Task: estimate the rev-vdW-DF2 result for the band of the Si-O stretch of O bonded to Hf and Si (the lower in wavenumber of 2 such; one mode per cell) at the reacting site after the step (O)2Hf(NEtMe)2* + H2O → (O)2Hf(NEtMe)(OH)* + HNEtMe (earlier: Hf(NEtMe)4 binds at O-H and loses NEtMe as HNEtMe, then the grafted group loses NEtMe as HNEtMe to another O-H) on amorphous SiO<sub>2</sub> slab bearing 4.1 OH per square nanometer of surface (in-plane cell area of 1.5 nm²) (remark: such values missed their lab check in r2SCAN+rVV10; one small patch, and a learned potential made the glass; the product may have lower forms).
Answer: harmonic vibrational frequency 959 cm⁻¹

Q: What does PBEsol give for the band of the antisymmetric deformation of GeH3 bonded to Si (mixed with the antisymmetric deformation of GeH3 bonded to Sn; 2 modes per cell) at the reacting site after the step Ge2H6(g) → GeH3* + GeH3* (at the two atoms of one dimer (bare Si and bare Sn)) on otherwise H-covered Si(001)-2×1 (2.4 nm² cell) (remark: the product may have lower forms)?
A: The intensity-weighted band centre (harmonic) is 840 cm⁻¹.